Calculated properties

formula; symmetry; system; method; remark; result
InGa2N2As; Imm2; -0.75% biaxial strain in the (001) plane; r2SCAN meta-GGA; -; V/N 15.9 Å3/atom
cubic TaFeNiAl; F-43m, no. 216; -; DFT (PBEsol); without LO-TO splitting; highest Γ-point phonon frequency 316 cm⁻¹
D022 VPd3; I4/mmm, no. 139; +2% equibiaxial strain in (001); r2SCAN meta-GGA; -; lattice strain perpendicular to the (001) planes -2.103 %
tetragonal TiTaW2Mo4; P4/mmm, no. 123; -; EAM (force field); -; bulk modulus B 253 GPa
tetragonal Li2MgCdAs2; P-4m2, no. 115; -; DFT-LDA; -; V/N 19.1 Å3/atom
Sc3Cu4Si2; P-62m; on the lattice of Sc3Zn4Si2; r2SCAN+SOC; -; calculated bandgap energy 0.00 eV
tetragonal YAlOSe2; P4/nmm, no. 129; -; TPSS; -; hole eff. mass (directional harmonic avg.) 0.443 m_e
tetragonal MgZr2Al; P4/mmm, no. 123; -; DFT-LDA; -; E_f -0.24 eV per atom
HfAuCu4; F-43m; +1% biaxial strain in the (001) plane; HSE06 hybrid DFT; without LO-TO splitting; highest Γ-point phonon frequency 319 cm⁻¹
tetragonal SrScAs; P4/nmm, no. 129; -; LAK; -; D(E) averaged from about 0.2 eV below to about 0.2 eV above E_F 0.639 states/eV per atom
cubic Ba6ZrSe8; Fm-3m, no. 225; -; r2SCAN meta-GGA; -; E_f -2.21 eV per atom
rhombohedral MgNbI4; R-3m, no. 166; constrained to the MgVI4 lattice; DFT-LDA; -; D(E) averaged from about 0.2 eV below to about 0.2 eV above E_F 0.639 states/eV per atom
rhombohedral InAlPAs; R3m, no. 160; -1% equibiaxial strain in (0001); N12; -; "E(ε) − E(0) 2.505 meV atom⁻¹; mean in-plane normal stress in the tension-positive convention -1.612 GPa"
tetragonal MoAu2Cu; P4mm, no. 99; -; r2SCAN meta-GGA; -; "D(E) averaged from about 0.2 eV below to about 0.2 eV above E_F 0.528 states/eV per atom; ħω_p (directional average) 5.139 eV; Drude plasma frequency for light polarized in the basal plane 5.760 eV; intraband plasma energy for polarisation parallel to the c axis 3.586 eV; product of resistivity and electron mean free path, averaged over directions 11.09 10⁻¹⁶ Ω m²; in-plane ρλ product 9.018 10⁻¹⁶ Ω m²"
cubic Rb2MgCdF6; Fm-3m, no. 225; -; HSE06+BSE; -; "lowest direct exciton binding energy 1.653 eV; index of refraction n at a wavelength of 589 nm accounting for electron-hole attraction 1.556"
monoclinic PdPt3Ag; C2/c, no. 15; -; r2SCAN meta-GGA; -; D(E) averaged from about 0.2 eV below to about 0.2 eV above E_F 1.383 states/eV per atom